Computed values

compound; symmetry; case; functional; theoretical electronic band gap [eV]
HfZrS₂Se₂; Cm; -; DD-RSH-CAM; 1.5
Ni₂C; P4₂/mnm; -; LDA (VWN); 0.0
GeSnC; I4̄m2; -; HSE06 hybrid DFT; 0.0
TaSn₂PtSe₈; P3m1; -; HSE06 hybrid DFT; 0.0
HfZrTiTe6; Cm; -1% uniaxial strain along [010]; HSE06+D3(BJ); 0.0
Ag₂Au; P3̄m1; -; r2SCAN meta-GGA; 0.0
Pt₃SeS₅; R3; -; HSE06+D3(BJ); 1.0
Ga₂Al₄P₅As; Cm; biaxial ε∥ = +1%, (001) plane; r2SCAN meta-GGA; 1.8